Computed values

| formula | space group | theory | calculated widest gap near the Fermi level [eV] | calculated gap between filled and empty levels [eV] |
|---|---|---|---|---|
| trigonal InGa2P3 | P3m1 | DFT-PBEsol | 0.875 | 0.875 |